Simulation summary

Ag3SnGe3SiP6 in Cm, (141) surface / r2SCAN+rVV10 (remark: may be polar) / surface energy per unit area: 1.05 J m-2
Nb<sub>3</sub>TaMgLi<sub>2</sub>O<sub>8</sub> in R-3m / DFT-HSE06 / cell volume per atom: 10.6 Å3/atom
FeMn<sub>3</sub>Ge<sub>4</sub> in R3 / DFT-r2SCAN / G: 58 GPa / Young's modulus of elasticity: 144 GPa
Ga<sub>4</sub>AuAg<sub>3</sub>Te<sub>8</sub> in P-4 / r2SCAN+rVV10 / net magnetic moment μ: 0.00 Bohr magnetons per atom
RuBe3 in Pmma, (211) surface / DFT-r2SCAN (remark: may be polar) / surface energy per unit area: 2.86 J m-2
ZnBi<sub>2</sub>O<sub>4</sub> in P4/ncc / r2SCANh / optical permittivity ε<sub>opt</sub>: 4.96 / lowest zone-centre optical mode frequency: -73 cm⁻¹ / highest Γ-point phonon frequency including LO–TO splitting: 600 cm⁻¹
ZnYLiAs<sub>2</sub> in P3m1 / DFT-r2SCAN / net magnetic moment μ: 0.00 Bohr magnetons per atom
Ta<sub>6</sub>O in C2/c, (132) face / DFT-r2SCAN / surface energy per unit area: 2.49 J m-2